Computed values

alpha-silver antimony sulfide (#15) (initial space group Cc) was studied in r²SCAN, where its minimum Ag–neighbor distance d_min equals 2.389 angstrom.